{"compound": "LaScIn", "space_group": "P4/nmm", "method": "DFT (r2SCAN)", "lattice parameter a [angstrom]": 4.824, "lattice parameter c [angstrom]": 7.774}
{"compound": "VSb2Se4", "space_group": "C2/m", "method": "DFT (r2SCAN)", "largest local magnetic moment (spin contribution) [μ_B]": 2.635}
{"compound": "Ti5Mo5Ge3Si3", "space_group": "Cm", "system": "neutral Ti-on-Mo antisite (4-fold site), 32-atom cell", "method": "DFT (r2SCAN)", "mean outward NN displacement Δr around the defect [angstrom]": -0.001, "maximum host-atom displacement Δr_max [angstrom]": 0.039}
{"compound": "ZrCu2Sn(10-10) slab", "space_group": "P6_3/mmc", "system": "thickness t = 7.4 Å", "method": "MACE-MPA-0 (machine-learned potential)", "γ_surf [J m⁻²]": 1.43}
{"compound": "Zr2I2BrCl", "space_group": "P1", "method": "rVV10", "average volume per atom [Å^3/atom]": 29.7}
{"compound": "Sc8C5", "space_group": "C2/m", "system": "neutral C vacancy (site 2 of 3), 26-atom cell", "method": "hybrid DFT (HSE06)", "DOS near E_F (about ±0.4 eV) [states/eV per atom]": 0.500}
{"compound": "Ag5Cu", "space_group": "P4/mmm", "system": "(110) surface, 8.1 Å film", "method": "DFT-PBEsol", "workfunction [eV]": 4.46}
{"compound": "ordered In0.25Ga0.75Se0.75S0.25", "space_group": "R3m", "system": "neutral gallium antisite on the selenium site (site 1 of 3), 32-atom simulation cell, with respect to the elemental phases", "method": "rVV10", "E_form [eV]": 2.54}
{"compound": "Au2Ag8In", "space_group": "C2/m", "system": "(001) surface, 12.5 Å film", "method": "PET-OMat-S (machine-learned potential)", "γ_surf [J m⁻²]": 0.95}
{"compound": "Pd2SnSe3", "space_group": "P-3", "system": "neutral palladium self-interstitial, 36-atom simulation cell, with respect to the elemental phases", "method": "PET-OMAD-S (machine-learned potential)", "E_form [eV]": -0.39}
{"compound": "PdAl2", "space_group": "Fm-3m", "system": "(110) surface, 6.2 Å film", "method": "hybrid DFT (HSE06)", "remark": "doubtful", "DOS near E_F (about ±0.2 eV) [states/eV per atom]": 0.559}
{"compound": "BaSrNiO4", "space_group": "Cmcm", "method": "r2SCAN-L", "theoretical band gap [eV]": 0.00}
{"compound": "ordered Sr0.75Ca0.25S", "space_group": "Cmmm", "system": "arsenic atom occupying a sulfur lattice site (next to 1 Ca and 5 Sr), sublattice concentration 1/16", "method": "r2SCAN+D4", "M_tot per cell [μ_B]": 1, "largest local magnetic moment (spin contribution) [μ_B]": 0.580}
{"compound": "Sr2Ag2Ge", "system": "(010) surface slab, film thickness ~12 Å, plane indexed on the ordered lattice, Zn replacing the outermost Ag atoms", "method": "DFT (r2SCAN)", "DOS near E_F (about ±0.2 eV) [states/eV per atom]": 0.399}
{"compound": "Sc5CO5", "space_group": "C2/m", "system": "(100) surface, 4.7 Å film", "method": "DFT-PBEsol", "theoretical band gap [eV]": 0.00}
{"compound": "CaAgAu3P2", "space_group": "Amm2", "method": "hybrid DFT (HSE06)", "DOS near E_F (about ±0.4 eV) [states/eV per atom]": 0.128}
{"compound": "ordered ZnTa1.5Nb0.5N4", "space_group": "R-3m", "method": "DFT-PBEsol", "elastic Debye temperature θ_D [K]": 533.8}
{"compound": "Pd12In3Sn", "space_group": "P4/mmm", "system": "Cd substituting for In (site 1 of 2), 1 in 6", "method": "DFT-PBEsol", "DOS near E_F (about ±0.4 eV) [states/eV per atom]": 0.747}
{"compound": "TiCrN(1 0 0) slab", "space_group": "P4/nmm", "system": "thickness t = 7.3 Å", "method": "DFT (LDA)", "remark": "doubtful: it includes the strain energy of another functional's geometry", "γ_surf [J m⁻²]": 3.63}
{"compound": "ordered In0.6Ga0.4P", "space_group": "Imm2", "system": "neutral copper interstitial defect, 30-atom simulation cell, with respect to the elemental phases", "method": "DFT-PBEsol", "E_form [eV]": 1.75}
{"compound": "Y2ScTe2(1 0 0) slab", "space_group": "P4/mbm", "system": "thickness t = 12.0 Å", "method": "r2SCAN+SOC", "theoretical band gap [eV]": 0.00}
{"compound": "ScHfN2(11-20) slab", "space_group": "R-3m", "system": "thickness t = 4.8 Å", "method": "PET-OMat-S (machine-learned potential)", "γ_surf [J m⁻²]": 2.85}
{"compound": "CuH3NCl", "space_group": "I2_13", "system": "oxygen atom occupying a chlorine lattice site, sublattice concentration 1/8", "method": "DFT-PBEsol", "ΔE_sub [eV]": 1.49}
{"compound": "Cd4SnS3Te2", "space_group": "Cm", "method": "DFT (r2SCAN)", "lattice parameter a [angstrom]": 7.076, "b [angstrom]": 4.085, "lattice parameter c [angstrom]": 16.81}
{"compound": "CsGaBiH(11-20) slab", "space_group": "P3m1", "system": "thickness t = 11.3 Å", "method": "HISS", "electron affinity (EA) [eV]": 2.27}
{"compound": "Ga4BP5", "space_group": "R3m", "method": "optB86b-vdW", "theoretical band gap [eV]": 0.69}
{"compound": "TiCu3O4", "space_group": "Cm", "method": "DFT (r2SCAN)", "lattice parameter a [angstrom]": 11.72, "b [angstrom]": 2.949, "lattice parameter c [angstrom]": 7.263, "calculated density [g/cm3]": 5.052, "average nearest-neighbor distance [angstrom]": 1.822, "∠(a, c) of the conventional cell [degrees]": 127.6}
{"compound": "LaAt3", "space_group": "Cmcm", "system": "sheet, 1 layer", "method": "r2SCAN+D4", "electron affinity (EA) [eV]": 3.56}
{"compound": "FrZnBi(11-20) slab", "space_group": "P-6m2", "system": "thickness t = 11.7 Å", "method": "hybrid DFT (HSE06)", "remark": "doubtful: it includes the strain energy of another functional's geometry", "γ_surf [J m⁻²]": 0.22}
{"compound": "TiMo6Al", "space_group": "C2/m", "system": "neutral Mo vacancy (next to 3 Al, 10 Mo and 1 Ti), 24-atom cell", "method": "DFT-PBEsol", "DOS near E_F (about ±0.4 eV) [states/eV per atom]": 0.787}
{"compound": "Rb2AsH", "space_group": "Cmcm", "system": "Sr substituting for Rb, 1 in 16", "method": "DD-RSH-CAM", "largest local magnetic moment (spin contribution) [μ_B]": 0.020}
{"compound": "HfW2MoSi7As", "space_group": "Amm2", "system": "mid pair", "method": "hybrid DFT (HSE06)", "remark": "doubtful: it includes the strain energy of another functional's geometry", "pairwise interaction energy ΔE_int (positive = repulsive) [eV]": 0.067}